otherwise H-capped GaN(0001) (in-plane strain ε = −3.0%), reaction NH2* + H* → NH3(g) (recombinative desorption) at two neighbouring top atoms (Ga-NH2 and Ga-H), H-covered to 0.75 monolayer, 0.99 nm² periodic surface cell by r2SCAN+rVV10 (remark: this method missed its lab check on barriers; the surface rearranged as it relaxed) => activation energy barrier (E_a) 1.76 eV, reverse activation energy from the adsorbed products 0.40 eV, overall reaction barrier, maximum energy rise from any state to a subsequent state, including product desorption 2.99 eV
reaction Rh(C2H4)2(Cp)* + O* → Rh(cyclo[CCHCHCHCH])(C2H4)2* + OH* on Rh(211) by optB88-vdW//rev-vdW-DF2 (remark: this method puts whole depositions too far uphill) => reaction energy with each species adsorbed separately -1.40 eV